Compound, Case, Functional, Remark, Electric quadrupole coupling constant C_Q of the O-17 nucleus [MHz], Asymmetry parameter η of the electric field gradient tensor
amorphous InGaZnO4, "O atom (bonded to 3 In and 1 Zn; 3.45 Å from the defect) at interstitial H (charge +1; as a hydroxyl; nearest metals In at 2.5 Å, In at 2.7 Å, In at 2.7 Å, Ga at 2.7 Å and Ga at 2.8 Å)", DFT-r2SCAN, such values missed their lab check; a learned potential made the glass, -3.03, 0.82